{"formula": "SmPS", "sg": "Pnma, No. 62", "xc": "r2SCAN", "elastic constant (C11) [GPa]": 176, "elastic constant (C12) [GPa]": 18.7, "elastic constant (C13) [GPa]": 49.5, "elastic constant (C22) [GPa]": 203, "elastic constant (C23) [GPa]": 40.9, "elastic constant (C33) [GPa]": 154}